DFT results

* a-Si$_3$N$_4$ surface bearing 4.3 NH$_2$ groups and 4.3 NH groups per nm², reaction Mo(CO)6 → Mo(CO)5* + CO at a full inhibitor layer of 1,2,4-triazole (bound by triazole + NH2* → C2H2N3* + NH3; 3.4 per nm²), in-plane cell area 1.16 nm²: optB88-vdW//r²SCAN+rVV10 (remark: not checked against measurements; its edge-sharing tetrahedra may be unusually reactive; one patch of a glass that a learned potential made; the slab has a lower form) transition-state energy (relative to the separated reactants) 0.94 eV, activation barrier (from the adsorbed state) 1.74 eV, shift of the transition-state energy by the inhibitor (inhibited less uninhibited surface, each at its best site) 0.51 eV, reaction energy (from the separated reactants to the adsorbed products) 0.70 eV, reaction energy (from the separated reactants to the separated products) 0.88 eV
* NCCN(ads) → 2 CN(ads) on Ru(0001): RPBE//rev-vdW-DF2 activation barrier from the adsorbed reactant 0.80 eV
* reaction cyclo[CH(Si)CHCHCHCH]* → (Cp)* + Si* on Si-terminated tetragonal MoSi2(112): harmonic transition-state theory on r²SCAN+rVV10//rev-vdW-DF2 (remark: the same calculation in rev-vdW-DF2 missed its lab check on barriers) log10 of the forward rate constant in s⁻¹ (200 °C) 9.1, log10 of the forward rate constant in s⁻¹ (300 °C) 10.0, log10 of the forward rate constant in s⁻¹ (400 °C) 10.7
* clean AlN(000-1)-2×2 with Al adatoms, reaction H2(g) → H* + H* (dissociative adsorption; H goes to the Al adatom and H to the N rest atom) at an adatom and the nearest rest atom (bare Al and bare N), 1.00 nm² cell: HSE06-D3(BJ)//r²SCAN+rVV10 (remark: not checked against measurements) adsorption energy before reaction (negative if bound) -0.25 eV, reaction energy (from the separated reactants to the product) -2.73 eV
* As substituting for Si at the coincidence interface of B20 CoSi(001) with Ta-terminated WC-type TaN(0001), one solute atom per 1.54 nm², matched at 8:21 surface cells, rotated by 0°, TaN strained by -0.5% and -1.5%: RPBE (remark: not checked against measurements; an idealized interface, with no sites tried inside the TaN; the interface was relaxed in a higher electronic state) segregation energy from a substitutional site in bulk CoSi (negative if bound) (most stable site) -0.61 eV
* amorphous In-Ga-Zn oxide (In:Ga:Zn = 2:3:1), Ga atom (bonded to 5 O; 3.15 Å from the defect) at interstitial H (charge -1; as H on metal; nearest metals In at 1.8 Å, Ga at 1.8 Å, Zn at 2.8 Å, Ga at 3.0 Å and In at 3.1 Å): r²SCAN (remark: not checked against measurements; a learned potential made the glass; usually not the lowest form at this charge; without the cell's charged background, about 0.2 eV higher per unit of positive charge; with the core hole its sign may differ) initial-state Ga 1s binding-energy shift (relative to its element's mean in the defect-free film) -0.22 eV, initial-state Ga 1s binding-energy shift (relative to the same atom without the defect) -0.24 eV
* bare Ir(111) slab, C atom (bonded to 3 H and C; one of 2 alike) of intact adsorbed AlMe2(OiPr), 0.98 nm⁻² coverage: r²SCAN on r²SCAN+rVV10 geometries (remark: partly dissociated, with a bond stretched by over 18%) Bader charge of C (ground state) -0.01 e, Bader charge of C (with the core hole, counting its charge) -1.10 e, adsorbate's gain of Bader electrons with the core hole (which overstates the charge transfer) 0.40, range of the initial-state C 1s shifts over the like atoms (highest less lowest) 0.08 eV
* bare Mo(110), reaction SiH2(NEt2)2 → SiH(NEt2)2* + H* (SiH2(NEt2)2 = bis(diethylamino)silane) at a full inhibitor layer of (dimethylamino)trimethylsilane (bound by SiMe3(NMe2) → SiC5H14N* + ½ H2; 2.0 per nm²), 1.54 nm² cell: r²SCAN+rVV10 (remark: not checked against measurements; the inhibitors move aside, over an unknown barrier) reaction energy (from the separated reactants to the adsorbed products) -1.70 eV
* Y-doped wurtzite Al$_{0.75}$Sc$_{0.25}$N with Y on 8.33% of cation sites, (0001) film, ε$_{xx}$ = ε$_{yy}$ = -2%, single SQS cell (Al$_{32}$Sc$_{12}$Y$_4$N$_{48}$): r²SCAN+rVV10 mean Bader charge of Al 2.49 e, mean Bader charge of Y 1.95 e, mean Bader charge of Sc 1.87 e, mean Bader charge of N -2.29 e
* gallium zinc oxide (amorphous, 5 Ga per 1 Zn), O atom (bonded to 2 Ga and 1 Zn; 3.90 Å from the defect) at an O vacancy holding one H (charge +1; as H on metal; the missing O was bonded to 3 Ga; nearest metals Ga at 1.8 Å, Ga at 2.2 Å, Ga at 2.4 Å, Ga at 3.3 Å and Ga at 3.5 Å): LAK on r²SCAN geometries (remark: such values missed their lab check; a learned potential made the glass; the sign means little, as η is near 1) quadrupole coupling C_Q of ¹⁷O -4.75 MHz
* RuAl (ruthenium aluminide) [Pm$\bar{3}$m], copper atom occupying a ruthenium lattice site (Cu$_{Ru}$), element-rich limits at μ$_i$ = μ$_i$(pure element) or where a vacancy formation energy reaches zero, other compounds neglected: RPBE on r²SCAN geometries (remark: not checked against measurements) solution energy (Ru-rich, Cu from bulk Cu) 0.23 eV, solution energy (Al-rich, Cu from bulk Cu) -1.03 eV
* gas-phase ion-pair formation e⁻ + LaCp → La⁺ + Cp⁻ + e⁻: CCSD(T)//ωB97X-D3(BJ) (remark: not checked against measurements; a ground state's spin is unsure; an atom's spin-orbit lowering may be too small) thermochemical threshold energy at 0 K 7.96 eV